First-principles data

CdAlPTe in R3m, #160 / LDA / hole eff. mass (directional harmonic avg.) 0.163 m_e